Calculated properties

Crystal; Space group; Case; Theory; Remark; Result
YPt3Cu6Au3; Imm2; -; r2SCAN; -; volume 15 Å³ per atom
Li15MnO7N; Pm; -; PBE0; -; "maximum atomic magnetic moment μ_max 3.83 Bohr magnetons; net magnetization 0.00 T; energy advantage of parallel spin alignment over the best alternative arrangement -6 meV per magnetic atom"
LaWSbO6; P2_1/c; -; PBEsol; -; "G-modulus 33 GPa; Young's modulus E 84 GPa"
CaBiMn2GaO8; P2_1/m; -; r2SCAN+rVV10; -; "maximum atomic magnetic moment μ_max 2.45 Bohr magnetons; net magnetization 0.00 T; energy advantage of parallel spin alignment over the best alternative arrangement -5 meV per magnetic atom"
NaAlGeO4; I-4; -; HSE06; -; calculated energy band gap 5.9 eV
La2OS2; R-3m; -; r2SCAN+rVV10; -; net magnetic moment μ 0.0 μB/atom
Sc7B2N5H2; P3m1; -; r2SCAN; -; volume 11 Å³ per atom
MnFe2Sb2(PO4)5(SO4); P1; -; r2SCAN+U; the magnetic order is undecided; net magnetic moment μ 0.1 μB/atom
Ba2CeYTi2N6; Cc; -; r2SCAN; the magnetic order is undecided; "maximum atomic magnetic moment μ_max 0.91 Bohr magnetons; net magnetization 0.06 T; energy advantage of parallel spin alignment over the best alternative arrangement 0.0 meV per magnetic atom"
Pb17BiTi6O36; Cm; -; HSE06; -; calculated energy band gap 1.6 eV
CaCdHf2O6; R-3; -; HSE06; -; volume 13 Å³ per atom
Rh2W3O12; Pbcn; -; r2SCAN+U; -; "calculated smallest direct band-gap energy Eg,dir 1.98 eV; calculated E_gap with SO coupling 1.89 eV"
ZrTi2N(110) surface; Cmmm; -; r2SCAN; -; γ_surf 2.4 J/m²
ScPt5Si; P4/mmm; -; r2SCAN; -; "G-modulus 92 GPa; Young's modulus E 243 GPa"
SrCa2O3; P-3m1; Ru interstitial; r2SCAN, against HSE06's band edges; -; "donor level below the CBM 1.92 eV; acceptor level above the VBM 3.88 eV; energy separation between the deepest defect level and the nearest band edge 2.45 eV"
TlBi8In2RhTa4O28; P1; -; HSE06; -; net magnetic moment μ 0.0 μB/atom
Zr3C2Bi2; R-3m; -; r2SCAN; -; volume 20 Å³ per atom
In2WO4; Fd-3m; -; r2SCAN; -; "ρ 6.10 g cm⁻³; ΔE vs. competing phases 178 meV per atom; energy of cohesion 5.06 eV/atom"
Cu15Sc7Ir8O30; C2/m; -; HSE06; -; net magnetic moment μ 0.0 μB/atom
Ba23AgW7TcO48; R3; -; r2SCANh; -; heat of formation -2.8 eV/atom
HfZrO4; P21; -; r2SCAN; -; "ρ 8.20 g cm⁻³; energy of cohesion 7.66 eV/atom"
Ta3Au2C2; P-3m1; -; r2SCAN; -; "G-modulus 64 GPa; Young's modulus E 175 GPa"
Sr4Ti4O11(100) surface; Amm2; -; r2SCAN; on (100), C next to Sr, H to Sr and Ti; "CH4 dissociation barrier relative to the adsorbed molecule at the r2SCAN level 1.23 eV; Ea(CH4(g) dissociative adsorption, r2SCAN) 1.03 eV; r2SCAN saddle-point energy for CH4 dissociation 1.03 eV"
LaSn; Cmcm; -; r2SCAN; -; volume 32 Å³ per atom